N12 gives BaIrTe [#187] a D(E) averaged from about 0.2 eV below to about 0.2 eV above E_F of 0.864 states/eV per atom, a ħω_p (directional average) of 3.947 eV, an in-plane Drude plasma frequency of 4.733 eV, a Drude plasma energy ħω_p along the c axis of 1.391 eV, a product of resistivity and electron mean free path, averaged over directions of 16.37 10⁻¹⁶ Ω m² and an ab-plane ρ × λ of 12.06 10⁻¹⁶ Ω m².
rev-vdW-DF2 predicts that Pb₂Zn₃S₂Se₃ [#160] (remark: doubtful: it includes the strain energy of another functional's geometry) has a formation energy per atom of -0.53 eV atom⁻¹.
GGA-PBEsol gives ordered In₀.₅Ga₀.₅Sb₀.₂₅As₀.₇₅ [#5] an average volume per atom of 26.7 Å^3/atom.
HSE predicts that ordered BaAgAs₀.₅Sb₀.₅ [#187] has a wavenumber of the lowest-lying optical phonon at the Brillouin zone centre (negative if imaginary) of 58.49 1/cm.